First-principles data

Q: What does DFT (r2SCAN) give for Ir2ZnSi in P4/mmm?
A: The density of states at the Fermi level with spin-orbit coupling is 0.33 per eV per atom and the cohesive energy E_c including the spin-orbit interaction is 5.19 eV atom⁻¹.

Task: estimate the DFT (r2SCAN) result for Ni2AuAl in P4/mmm.
Answer: density of states at the Fermi level with spin-orbit coupling 0.51 per eV per atom